compound & symmetry & case & functional & remark & result \\
\hline
GeNiRhSi$_{3}$ & P2$_{1}$/m & - & HSE & doubtful: it includes the strain energy of another functional's geometry & formation energy per atom -0.43 eV atom⁻¹ \\
AlFe$_{2}$GaRh$_{2}$Ti$_{2}$ & P-4m2 & sheared by +6.75% between the [100] and [001] axes & GGA-PBEsol & - & elastic strain energy 22.04 meV per atom; stress in shear 8.160 GPa \\
C12H6N2O2S & P21/c & at 6 GPa & PBE0 & - & calculated direct band gap 3.603 eV \\
Pt4NiCu5 & P4/mmm & -1% biaxial strain in the (001) plane & r²SCAN & - & lattice constant a 2.721 Å; length of lattice vector c 17.54 Å; theoretical density 14.80 g/cc; mean NN distance 2.584 Å; shortest center-to-vertex distance in the Cu coordination polyhedron 2.456 Å; maximum first-shell Cu–neighbour separation r$_{max}$ 3.054 Å \\